Calculated properties

r2SCAN+SOC predicts that tetragonal Ni$_5$Cu$_2$Ga [I4/mmm, tetragonal] has a magnetocrystalline anisotropy coefficient of -0.15 MJ/m³ and a magnetic anisotropy energy (MAE) of -0.016 meV per magnetic atom.
r2SCAN+SOC predicts that tetragonal Zr$_4$Co [I4/m, tetragonal] has a magnetocrystalline anisotropy coefficient of 0.061 MJ/m³ and a magnetic anisotropy energy (MAE) of 0.039 meV per magnetic atom.
r2SCAN+SOC predicts that MnRh4CuIn2 [P4/mmm] has a magnetocrystalline anisotropy coefficient of 0.22 MJ/m³ and a magnetic anisotropy energy (MAE) of 0.17 meV per magnetic atom.
r2SCAN+SOC predicts that tetragonal NiRh$_3$Ir$_{12}$ [P4/mmm, tetragonal] has a magnetocrystalline anisotropy coefficient of -0.0024 MJ/m³ and a magnetic anisotropy energy (MAE) of -0.0033 meV per magnetic atom.